Calculated properties

crystal & space group & system & expt. & method & result \\
\hline
HfN4NbZr2 & R3m & -0.75% uniaxial strain parallel to [0001] & - & DFT-r2SCAN & DOS near E_F (about ±0.2 eV) 0.344 states/eV per atom; E(ε) − E(0) 0.674 meV per atom; uniaxial tensile stress (negative in compression) -2.350 GPa \\
Rh & Fm-3m & - & - & WC & DOS near E_F (about ±0.2 eV) 1.308 states/eV per atom; ⟨v_F⟩ 6.111 10⁵ m/s \\
AlZn & Fd-3m & - & - & DFT-PBEsol & DOS near E_F (about ±0.2 eV) 0.351 states/eV per atom; ⟨v_F⟩ 13.38 10⁵ m/s \\
NbTeSe & - & sheet & - & DFT-PBE & DOS near E_F (about ±0.2 eV) 1.034 states/eV per atom; mean 2D Young's modulus 67.87 N/m \\
HfRh3 & Pm-3m & - & - & DFT (LDA) & DOS near E_F (about ±0.2 eV) 0.924 states/eV per atom; ⟨v_F⟩ 4.186 10⁵ m/s \\
N2SnTi4Zn & P-6m2 & +1% (0001) biaxial strain, out-of-plane dimension fixed & - & DFT (LDA) & DOS near E_F (about ±0.2 eV) 0.583 states/eV per atom; E(ε) − E(0) 2.494 meV per atom; direction-averaged in-plane stress σ_ip (positive for tension) 3.554 GPa \\
PtPdGe2 & Pmc21 & - & - & DFT-PBE & DOS near E_F (about ±0.2 eV) 0.278 states/eV per atom \\
IrCoNi2Si4 & Pm & +1.5% biaxial strain in the (001) plane & - & DFT-PBE & DOS near E_F (about ±0.2 eV) 0.384 states/eV per atom; E(ε) − E(0) 5.537 meV per atom; direction-averaged in-plane stress σ_ip (positive for tension) 4.401 GPa \\
SnGe7 & Pmm2 & - & - & GFN1-xTB (tight binding) & DOS near E_F (about ±0.2 eV) 0.029 states/eV per atom \\
MoN5Zr4 & Immm & - & - & SCAN & DOS near E_F (about ±0.2 eV) 0.409 states/eV per atom \\
GaSbTe3 & Cm & pressurized to 1 GPa & - & DFT (LDA) & DOS near E_F (about ±0.2 eV) 0.348 states/eV per atom \\
CZr3 & P6_322 & same cell size and shape as Zr3O & - & DFT-PBE & DOS near E_F (about ±0.2 eV) 0.967 states/eV per atom \\
nickel monosilicide & Pmmn & - & NiSi (Pnma): Young's modulus = 132 GPa (average for polycrystalline thin film) & DFT-PBEsol & DOS near E_F (about ±0.2 eV) 0.278 states/eV per atom; ⟨v_F⟩ 5.918 10⁵ m/s; Voigt–Reuss–Hill shear modulus 75.82 GPa; VRH-averaged elastic modulus E 200.5 GPa; Poisson's ratio (Hill) 0.323; v_L (polycrystal) 6.739 km s⁻¹ \\
HfTaTi2Si4 & Pmmm & - & - & DFT-PBE & DOS near E_F (about ±0.2 eV) 0.557 states/eV per atom \\
TaMoS4 & - & sheet & - & optB86b-vdW & DOS near E_F (about ±0.2 eV) 0.446 states/eV per atom \\
C2MoTi & P-6m2 & - & - & LDA (VWN) & DOS near E_F (about ±0.2 eV) 0.400 states/eV per atom; ⟨v_F⟩ 5.703 10⁵ m/s \\